DFT results

When BaCe2ZnS5 (I4/mcm) is calculated with HSE06 hybrid DFT, the calculated minimum vertical gap between the valence and conduction bands is 2.21 eV.

We ran r2SCAN meta-GGA on Hf2TlC (P63/mmc) and found that its reflectance at a wavelength of 450 nm is 48 %, its reflectance at a wavelength of 550 nm is 53 %, its reflectance at a wavelength of 633 nm is 52 % and its reflectance at a wavelength of 650 nm is 52 %.

We ran r2SCAN+U+rVV10 on CdMnInCl5 (C2/c, #15) and found that its distance between the nearest manganese and chlorine atoms is 2.37 Å, its distance between the nearest cadmium and chlorine atoms is 2.53 Å and its distance between the nearest indium and chlorine atoms is 3.01 Å.

When CsKPtF6 (P-31c, #163) is calculated with r2SCAN meta-GGA, the average net Bader charge per Cs atom is 0.96 e, the average net Bader charge per K atom is 0.91 e, the average net Bader charge per Pt atom is 2.02 e and the average net Bader charge per F atom is -0.65 e.

We ran r2SCAN meta-GGA on Ru2Ir (Pnma, #62) and found that its shortest Ru–Ru distance is 2.65 Å and its distance between the nearest ruthenium and iridium atoms is 2.66 Å.

We ran r2SCAN meta-GGA on Y2Ga3Si (Pmm2, #25) and found that its reflectance at a wavelength of 450 nm is 50 %, its reflectance at a wavelength of 550 nm is 58 %, its reflectance at a wavelength of 633 nm is 60 % and its reflectance at a wavelength of 650 nm is 59 %.

When ZrZn16 (Cmcm, #63) is calculated with r2SCAN meta-GGA, the ħω_p is 3.81 eV, the RMS Fermi velocity is 6.01 ×10⁵ m/s, the electrical resistivity times electron MFP is 21.8 ×10⁻¹⁶ Ω m², the ω_p,min is 3.32 eV, the largest principal value of ω_p is 4.22 eV and the resistivity × MFP along the best axis is 17.9 ×10⁻¹⁶ Ω m².

When TaVSi (P4/nmm, #129) is calculated with r2SCAN meta-GGA, the formation energy from the elements is -0.63 eV per atom.